DFT results

Q: What does PBEsol give for a (010)-cut slab of In1 Pb1 (parent-cubic {110} orientation, thickness of about 10 Å, with replacement of the outermost indium by tin)?
A: The electron work function is 3.86 eV.

Q: What does SevenNet-l3i5 (machine-learned potential) give for Nb1 Ru2 Ti1 (#225)?
A: The atomic volume is 15.5 A^3/atom.